| crystal | system | functional | remark | nuclear quadrupole coupling constant C_Q of ¹⁷O [MHz] | asymmetry ηQ of the quadrupole coupling tensor |
|---|---|---|---|---|---|
| amorphous In-Ga-Zn oxide (In:Ga:Zn = 2:1:1) | O atom (bonded to 2 In and 1 Ga; 3.78 Å from the defect) at an O vacancy (charge +2; the missing O was bonded to 2 In and 1 Ga; nearest metals In at 2.2 Å, Ga at 2.7 Å, Zn at 2.7 Å, In at 2.7 Å and Zn at 3.0 Å) | r2SCAN meta-GGA | such values missed their lab check; a learned potential made the glass | 6.06 | 0.41 |
| amorphous In-Ga-Zn oxide (In:Ga:Zn = 1:2:1) | O atom (neighbours Ga at 1.83 Å (which has 4 O), Ga at 1.85 Å (4 O), Zn at 1.99 Å (4 O); 3.11 Å from the defect) at an O vacancy (charge +2; the missing O was bonded to 3 Ga; nearest metals Ga at 2.5 Å, Ga at 2.6 Å, Ga at 2.8 Å, Zn at 3.5 Å and Ga at 3.6 Å) | r2SCAN meta-GGA | such values missed their lab check; a learned potential made the glass; includes a lasting rearrangement of the glass | 5.32 | 0.35 |